Relaxed structures from a DFT study of the reaction N2* → 2 N* on Rh(211) precovered with 9.4 NH per nm²

They can include metastable forms and reference structures, such as a clean host or a free molecule. Learned potentials proposed many of the starting structures, and made any amorphous part.

A slab (H10N10Rh72), relaxed in rev-vdW-DF2 with the first 36 atoms held:
92
Lattice="10.4379 0 0 -2.0876 10.227 0 0 0 25" pbc="T T F"
Rh 9.394 0.852 6
Rh 7.307 2.557 6
Rh 5.219 4.261 6
Rh 3.131 5.966 6
Rh 1.044 7.67 6
Rh -1.044 9.375 6
Rh 3.479 0 6.778
Rh 1.392 1.704 6.778
Rh -0.696 3.409 6.778
Rh 7.654 5.114 6.778
Rh 5.567 6.818 6.778
Rh 3.479 8.523 6.778
Rh 5.915 0.852 7.556
Rh 3.827 2.557 7.556
Rh 1.74 4.261 7.556
Rh -0.348 5.966 7.556
Rh 8.002 7.67 7.556
Rh 5.915 9.375 7.556
Rh 0 0 8.334
Rh 8.35 1.704 8.334
Rh 6.263 3.409 8.334
Rh 4.175 5.114 8.334
Rh 2.088 6.818 8.334
Rh 0 8.523 8.334
Rh 2.436 0.852 9.112
Rh 0.348 2.557 9.112
Rh 8.698 4.261 9.112
Rh 6.611 5.966 9.112
Rh 4.523 7.67 9.112
Rh 2.436 9.375 9.112
Rh 6.959 0 9.89
Rh 4.871 1.704 9.89
Rh 2.783 3.409 9.89
Rh 0.696 5.114 9.89
Rh -1.392 6.818 9.89
Rh 6.959 8.523 9.89
Rh 7.311 2.558 10.647
Rh 3.12 5.962 10.623
Rh 9.37 0.852 10.674
Rh 5.217 4.272 10.652
Rh 1.043 7.673 10.661
Rh -1.047 9.388 10.659
Rh 1.379 1.701 11.407
Rh 7.662 5.109 11.4
Rh 5.552 6.821 11.418
Rh 3.47 8.517 11.444
Rh 1.398 10.226 11.414
Rh 9.711 3.392 11.485
Rh 5.905 0.849 12.186
Rh 3.838 2.527 12.185
Rh 1.71 4.228 12.167
Rh -0.349 5.969 12.181
Rh 8.034 7.681 12.205
Rh 5.92 9.372 12.181
Rh 10.358 0.013 12.986
Rh 6.225 3.443 12.971
Rh 4.1 5.092 12.989
Rh 2.096 6.781 12.981
Rh -0.028 8.504 13.017
Rh 8.297 1.726 13.195
Rh 2.423 0.852 13.85
Rh 0.352 2.503 13.792
Rh 6.591 5.999 13.766
Rh 4.533 7.645 13.845
Rh 8.732 4.276 13.895
Rh 2.376 9.358 13.875
Rh 5.11 1.786 14.613
N 6.87 4.298 14.62
Rh 0.797 5.111 14.55
N 2.825 5.415 14.595
Rh -1.306 6.824 14.608
Rh 7.064 8.543 14.629
Rh 4.914 10.082 14.613
Rh 2.862 3.372 14.674
N 0.584 9.33 14.686
N 7.164 1.716 14.918
N 5.847 7.071 15.238
N 1.585 1.963 15.254
N 3.636 8.746 15.258
H 3.221 5.923 15.398
H 6.405 4.051 15.518
N -0.884 5.12 15.536
H 0.204 9.037 15.601
H 7.594 2.143 15.75
N 4.425 3.109 15.917
N 8.479 8.14 15.914
H 1.351 1.64 16.202
H 5.635 6.726 16.186
H 3.468 8.44 16.225
H 9.343 4.797 16.489
H 4.112 2.572 16.75
H 8.136 7.721 16.798
